Simulation summary

SrYSb [P4/nmm] | r²SCAN+rVV10, with faces that a learned potential relaxed and DFT didn't | 5 nm particle formation energy from slabs optimized with a machine learning potential rather than DFT -0.798 eV per atom
Li3AlB6C6 [P-31m] | r²SCAN+rVV10 | net magnetization 0.00 Bohr magnetons per atom